Calculated properties

| Compound | System | Method | Remark | Result |
|---|---|---|---|---|
| InMe3 adsorbed on amorphous SiO2 with 4.1 OH per nm² | molecular adsorption, coverage 0.69 nm⁻² | r2SCAN+rVV10 | this method missed its lab check; one small patch, and a learned potential made the glass; the surface is metastable, as it has a lower form | adsorption energy (negative if bound) -0.85 eV |
| Zr(NMe2)4 adsorbed on Si(100)-(2×1), with one OH and one H on each dimer, and every OH on the same side of the row | molecular adsorption, coverage 0.85 nm⁻² | ωB97M-V//r2SCAN+rVV10 | not checked against measurements; at best metastable, as a reacted form is lower in r2SCAN+rVV10 | adsorption energy (negative if bound) -1.25 eV |
| SiHCl3 on hydroxylated α-Al2O3(0001) with 15.3 bridging OH per nm² | molecular adsorption, coverage 0.73 nm⁻² | RPBE-D3//r2SCAN+rVV10 | not checked against measurements | adsorption energy (negative if bound) -0.52 eV |
| Hf(NEtMe)4 adsorbed on β-Si3N4(0001) with 6.0 NH2 and 6.0 NH per nm² | molecular adsorption, coverage 0.67 nm⁻² | ωB97M-V//r2SCAN+rVV10 | not checked against measurements | adsorption energy (negative if bound) -0.98 eV |
| F adatom on the Ir(211) surface with an initial B areal density of 16.4 nm⁻² | in-plane cell area 1.09 nm² | r2SCAN+rVV10//rev-vdW-DF2 | the same calculation in rev-vdW-DF2 missed its lab check on clean surfaces | adsorption energy (negative if bound) -5.58 eV; change in adsorption energy from the clean surface (positive if weaker) -1.38 eV |
| Al(C2H5)2Cl* on Al-terminated RuAl(100) | - | RPBE//rev-vdW-DF2 | the same calculation in rev-vdW-DF2 missed its lab check | adsorption energy (negative if bound) -0.76 eV; formation energy (against Al(s), CH4(g), HCl(g) and H2(g)) 1.38 eV |
| BCl3 on the hydroxylated (001) facet of monoclinic-phase HfO2 bearing 7.6 bridging OH nm⁻² | molecular adsorption, coverage 0.95 nm⁻² | r2SCAN+rVV10 | not checked against measurements | adsorption energy (negative if bound) -2.03 eV |
| Ru(acac)2(CO)2 adsorbed on Ru(0001) precovered with 1.3 acac per nm² | 1.59 nm² cell, acac: acetylacetonate | optB88-vdW//rev-vdW-DF2 | the same calculation in rev-vdW-DF2 missed its lab check on clean surfaces | adsorption energy (negative if bound) -2.96 eV; change in adsorption energy from the clean surface (positive if weaker) -0.20 eV |
| Mo(N(CH3)2)4 adsorbed on Mo(110) precovered with 9.1 NH per nm² | 1.75 nm² cell | optB88-vdW//rev-vdW-DF2 | the same calculation in rev-vdW-DF2 missed its lab check on clean surfaces; the layer rearranges into a higher form than its reference, and a lower one may exist | adsorption energy (negative if bound) -1.28 eV |
| adsorbed Rh(CH2CHCH2)3 on Rh(111) with preadsorbed NH at 3.8 per nm² | in-plane cell area 1.57 nm² | r2SCAN+rVV10//rev-vdW-DF2 | the same calculation in rev-vdW-DF2 missed its lab check on clean surfaces; the slab's lower magnetic state isn't used | adsorption energy (negative if bound) -1.31 eV |
| CO on TiN(111) covered by a full layer of O at the positions the next N atoms would take | molecular adsorption, coverage 1.08 nm⁻² | rev-vdW-DF2 | not checked against measurements; an idealized termination | adsorption energy (negative if bound) -0.11 eV |
| Hf(NMe2)4 adsorbed on bare In0.5Ga0.5As(110) | molecular adsorption, coverage 0.51 nm⁻² | r2SCAN+rVV10 | this method missed its lab check; the alloy is an ordered stand-in | adsorption energy (negative if bound) -2.04 eV |